Computed values

Cu1 Fr1 S1 (Cmcm, No. 63)
functional: r2SCAN + spin-orbit coupling
spin splitting ΔEVB: 0.00 meV
coefficient α of the SOC-induced valence-band spin splitting: 0.00 eV Å
conduction-band spin splitting: 0.00 meV
spin-splitting parameter α of the conduction band: 0.00 eV Å

C15H12O4 (P21)
functional: r2SCAN + spin-orbit coupling
spin splitting ΔEVB: 0.00 meV
conduction-band spin splitting: 0.00 meV

I4 K1 Sb1 (C2/m, No. 12)
functional: r2SCAN + spin-orbit coupling
spin splitting ΔEVB: 0.00 meV
coefficient α of the SOC-induced valence-band spin splitting: 0.00 eV Å
conduction-band spin splitting: 0.00 meV
spin-splitting parameter α of the conduction band: 0.00 eV Å

Cl3 Cs1 Ga1 (P-1, No. 2)
functional: r2SCAN + spin-orbit coupling
spin splitting ΔEVB: 0.00 meV
coefficient α of the SOC-induced valence-band spin splitting: 0.00 eV Å
conduction-band spin splitting: 0.00 meV
spin-splitting parameter α of the conduction band: 0.00 eV Å

C18H18ClNOS (P-1, No. 2)
functional: r2SCAN + spin-orbit coupling
spin splitting ΔEVB: 0.00 meV
coefficient α of the SOC-induced valence-band spin splitting: 0.00 eV Å
conduction-band spin splitting: 0.00 meV
spin-splitting parameter α of the conduction band: 0.00 eV Å

C15H12N4S (P-1)
functional: r2SCAN + spin-orbit coupling
spin splitting ΔEVB: 0.00 meV
coefficient α of the SOC-induced valence-band spin splitting: 0.00 eV Å
conduction-band spin splitting: 0.00 meV
spin-splitting parameter α of the conduction band: 0.00 eV Å

C18H18N2O6 (P-1, No. 2)
functional: r2SCAN + spin-orbit coupling
spin splitting ΔEVB: 0.00 meV
coefficient α of the SOC-induced valence-band spin splitting: 0.00 eV Å
conduction-band spin splitting: 0.00 meV
spin-splitting parameter α of the conduction band: 0.00 eV Å

Po1 Se4 Sr5 (I4/m, No. 87)
functional: r2SCAN + spin-orbit coupling
spin splitting ΔEVB: 0.00 meV
coefficient α of the SOC-induced valence-band spin splitting: 0.00 eV Å
conduction-band spin splitting: 0.00 meV
spin-splitting parameter α of the conduction band: 0.00 eV Å

Bi1 Li6 O6 Rb1 (R-3m, No. 166)
functional: r2SCAN + spin-orbit coupling
spin splitting ΔEVB: 0.00 meV
coefficient α of the SOC-induced valence-band spin splitting: 0.00 eV Å
conduction-band spin splitting: 0.00 meV
spin-splitting parameter α of the conduction band: 0.00 eV Å

Rb5TlF6 (C2/m)
functional: r2SCAN + spin-orbit coupling
spin splitting ΔEVB: 0.00 meV
coefficient α of the SOC-induced valence-band spin splitting: 0.00 eV Å
conduction-band spin splitting: 0.00 meV
spin-splitting parameter α of the conduction band: 0.00 eV Å

Br8 K2 Pb3 (C2/m, No. 12)
functional: r2SCAN + spin-orbit coupling
spin splitting ΔEVB: 0.00 meV
coefficient α of the SOC-induced valence-band spin splitting: 0.00 eV Å
conduction-band spin splitting: 0.00 meV
spin-splitting parameter α of the conduction band: 0.00 eV Å

Ga1 La1 Se2 (P21/m, No. 11)
functional: r2SCAN + spin-orbit coupling
spin splitting ΔEVB: 0.00 meV
coefficient α of the SOC-induced valence-band spin splitting: 0.00 eV Å
conduction-band spin splitting: 0.00 meV
spin-splitting parameter α of the conduction band: 0.00 eV Å

LaO(NO3) (Pcca)
functional: r2SCAN + spin-orbit coupling
spin splitting ΔEVB: 0.00 meV
coefficient α of the SOC-induced valence-band spin splitting: 0.00 eV Å
conduction-band spin splitting: 0.00 meV
spin-splitting parameter α of the conduction band: 0.00 eV Å

magnesium cobalt sulfide (MgCo2S4) (Fd-3m, No. 227)
functional: r2SCAN + spin-orbit coupling
spin splitting ΔEVB: 0.00 meV
coefficient α of the SOC-induced valence-band spin splitting: 0.00 eV Å
conduction-band spin splitting: 0.00 meV
spin-splitting parameter α of the conduction band: 0.00 eV Å

C4H14N2O6P2Zn2 (P21/c)
functional: r2SCAN + spin-orbit coupling
spin splitting ΔEVB: 0.00 meV
coefficient α of the SOC-induced valence-band spin splitting: 0.00 eV Å
conduction-band spin splitting: 0.00 meV
spin-splitting parameter α of the conduction band: 0.00 eV Å

Ag4 O5 Te1 (C2/c, No. 15)
functional: r2SCAN + spin-orbit coupling
spin splitting ΔEVB: 0.00 meV
coefficient α of the SOC-induced valence-band spin splitting: 0.00 eV Å
conduction-band spin splitting: 0.00 meV
spin-splitting parameter α of the conduction band: 0.00 eV Å

CsRb2Al3F12 (R-3m)
functional: r2SCAN + spin-orbit coupling
spin splitting ΔEVB: 0.00 meV
coefficient α of the SOC-induced valence-band spin splitting: 0.00 eV Å
conduction-band spin splitting: 0.00 meV
spin-splitting parameter α of the conduction band: 0.00 eV Å

C13H16O2 (P-1)
functional: r2SCAN + spin-orbit coupling
spin splitting ΔEVB: 0.00 meV
coefficient α of the SOC-induced valence-band spin splitting: 0.00 eV Å
conduction-band spin splitting: 0.00 meV
spin-splitting parameter α of the conduction band: 0.00 eV Å

Na1 Sb1 Te2 (R-3m, No. 166)
functional: r2SCAN + spin-orbit coupling
spin splitting ΔEVB: 0.00 meV
coefficient α of the SOC-induced valence-band spin splitting: 0.00 eV Å
conduction-band spin splitting: 0.00 meV
spin-splitting parameter α of the conduction band: 0.00 eV Å

Ge2 Hf1 O6 (C2/c, No. 15)
functional: r2SCAN + spin-orbit coupling
spin splitting ΔEVB: 0.00 meV
coefficient α of the SOC-induced valence-band spin splitting: 0.00 eV Å
conduction-band spin splitting: 0.00 meV
spin-splitting parameter α of the conduction band: 0.00 eV Å

cubic spinel zinc indate
functional: r2SCAN + spin-orbit coupling
spin splitting ΔEVB: 0.00 meV
coefficient α of the SOC-induced valence-band spin splitting: 0.00 eV Å
conduction-band spin splitting: 0.00 meV
spin-splitting parameter α of the conduction band: 0.00 eV Å

C14H16N2O (P-1, No. 2)
functional: r2SCAN + spin-orbit coupling
spin splitting ΔEVB: 0.00 meV
coefficient α of the SOC-induced valence-band spin splitting: 0.00 eV Å
conduction-band spin splitting: 0.00 meV
spin-splitting parameter α of the conduction band: 0.00 eV Å

Ba1 Li2 O7 V2 (R32, No. 155)
functional: r2SCAN + spin-orbit coupling
spin splitting ΔEVB: 6 meV
conduction-band spin splitting: 11 meV
spin-splitting parameter α of the conduction band: 0.16 eV Å

rubidium barium orthophosphate (RbBaPO4) (Pnma, No. 62)
functional: r2SCAN + spin-orbit coupling
spin splitting ΔEVB: 0.00 meV
coefficient α of the SOC-induced valence-band spin splitting: 0.00 eV Å
conduction-band spin splitting: 0.00 meV
spin-splitting parameter α of the conduction band: 0.00 eV Å